Simulation summary

a-HfO₂ (6.7 OH/nm²), reaction O-[C3H9Si]* + Hf(OiPr)4 → O-Hf(OiPr)3* + [C3H9Si]OiPr (Hf(OiPr)4 = tetraisopropoxohafnium) at a full inhibitor layer of (dimethylamino)trimethylsilane (bound by SiMe3(NMe2) + H* → SiC3H9* + C2H7N; 2.5 per nm²), cell footprint 1.19 nm²; r2SCAN+rVV10 (remark: not checked against measurements; one patch of a glass that a learned potential made); ΔE_TS (vs. separated reactants): 0.08 eV; E(adsorbed products) − E(separated reactants): -0.90 eV; energy of the separated products relative to the separated reactants: -0.56 eV